First-principles data

Rb₂ScGaBr₆ (R-3, rhombohedral); r2SCAN+rVV10; average QTAIM charge of Rb: 0.87 e; average QTAIM charge of Sc: 1.91 e; average QTAIM charge of Ga: 0.70 e; average QTAIM charge of Br: -0.73 e
Ti₃PdPt₂ZnIn₂ (Amm2, orthorhombic); r²SCAN; average QTAIM charge of Ti: 1.39 e; average QTAIM charge of Pd: -1.01 e; average QTAIM charge of Pt: -1.64 e; average QTAIM charge of Zn: 0.00 e; average QTAIM charge of In: 0.06 e
LaNi₂In₂ (C2/m, monoclinic); r²SCAN; average QTAIM charge of La: 1.41 e; average QTAIM charge of Ni: -0.64 e; average QTAIM charge of In: -0.07 e
Pd₁₄CuBi (Amm2, orthorhombic); r²SCAN; average QTAIM charge of Pd: -0.07 e; average QTAIM charge of Cu: 0.25 e; average QTAIM charge of Bi: 0.71 e
LaNi₂Ge₃ (I4/mmm, tetragonal); r²SCAN; average QTAIM charge of La: 1.51 e; average QTAIM charge of Ni: -0.39 e; average QTAIM charge of Ge: -0.24 e
RbK₂AgBr₅ (Cmc2₁, orthorhombic); r2SCAN+rVV10; average QTAIM charge of Rb: 0.84 e; average QTAIM charge of K: 0.85 e; average QTAIM charge of Ag: 0.63 e; average QTAIM charge of Br: -0.63 e
ZrNiSiP (P4/nmm, tetragonal); r²SCAN; average QTAIM charge of Zr: 1.61 e; average QTAIM charge of Ni: 0.03 e; average QTAIM charge of Si: -0.60 e; average QTAIM charge of P: -1.05 e
Mg₃MnPd₆ (P2₁/m, monoclinic); r²SCAN; average QTAIM charge of Mg: 1.59 e; average QTAIM charge of Mn: 0.84 e; average QTAIM charge of Pd: -0.94 e